First-principles data

- a-InZnO (In:Zn = 1:3), Zn atom (bonded to 4 O; 3.50 Å from the defect) at an O vacancy holding one H (charge +1; as H on metal; the missing O was bonded to 4 Zn; nearest metals Zn at 1.9 Å, Zn at 2.0 Å, Zn at 2.0 Å, Zn at 3.0 Å and Zn at 3.5 Å): r2SCAN meta-GGA (remark: such values missed their lab check; a learned potential made the glass) ⁶⁷Zn quadrupole coupling constant (C_Q) -13.8 MHz, η (EFG) 0.52
- amorphous Ga-Zn oxide (Ga:Zn = 1:2), Zn atom (bonded to 4 O; 3.30 Å from the defect) at an O vacancy holding two H (charge +2; as one H on metal and a hydroxyl; the missing O was bonded to 1 Ga and 3 Zn; nearest metals Zn at 1.7 Å, Zn at 2.0 Å, Zn at 2.9 Å, Ga at 3.0 Å and Zn at 3.1 Å): HSE06 on r2SCAN geometries (remark: such values missed their lab check; a learned potential made the glass; includes a lasting rearrangement of the glass) ⁶⁷Zn quadrupole coupling constant (C_Q) -25.9 MHz
- a-GaZnO (Ga:Zn = 1:5), Zn atom (bonded to 3 O; to 4 O without the defect; 2.38 Å from the defect) at an O vacancy holding one H (charge +1; as H on metal; the missing O was bonded to 1 Ga and 3 Zn; nearest metals Zn at 1.9 Å, Ga at 2.0 Å, Zn at 2.0 Å, Zn at 2.4 Å and Zn at 3.1 Å): r2SCAN meta-GGA (remark: such values missed their lab check; a learned potential made the glass) ⁶⁷Zn quadrupole coupling constant (C_Q) 46.6 MHz, η (EFG) 0.48
- amorphous In-Zn oxide (In:Zn = 1:5), Zn atom (bonded to 4 O; 3.82 Å from the defect) at an O vacancy holding two H (charge +2; as one H on metal and a hydroxyl; the missing O was bonded to 4 Zn; nearest metals Zn at 1.9 Å, Zn at 2.0 Å, Zn at 2.2 Å, Zn at 2.4 Å and Zn at 2.7 Å): LAK on r2SCAN geometries (remark: such values missed their lab check; a learned potential made the glass) ⁶⁷Zn quadrupole coupling constant (C_Q) 38.1 MHz
- amorphous In-Zn oxide (In:Zn = 1:2), Zn atom (bonded to 3 O at 1.91 to 1.93 Å), defect-free, quenched sample 4: r2SCAN meta-GGA (remark: such values missed their lab check; a learned potential made the glass) ⁶⁷Zn quadrupole coupling constant (C_Q) 46.3 MHz, η (EFG) 0.34
- a-GaZnO (Ga:Zn = 1:1), Zn atom (bonded to 4 O; 3.96 Å from the defect) (the higher in coupling of 2 such) at an O vacancy holding one H (charge +1; as H on metal; the missing O was bonded to 3 Ga; nearest metals Ga at 1.9 Å, Ga at 2.4 Å, Ga at 2.8 Å, Zn at 2.9 Å and Zn at 3.4 Å): LAK on r2SCAN geometries (remark: such values missed their lab check; a learned potential made the glass; the sign means little, as η is near 1) ⁶⁷Zn quadrupole coupling constant (C_Q) -13.2 MHz
- non-crystalline In–Ga–Zn oxide with [In]:[Ga]:[Zn] = 2:1:3, Zn atom (bonded to 4 O at 1.97 to 2.07 Å), defect-free, quenched sample 7: HSE06 on r2SCAN geometries (remark: such values missed their lab check; a learned potential made the glass) ⁶⁷Zn quadrupole coupling constant (C_Q) -17.7 MHz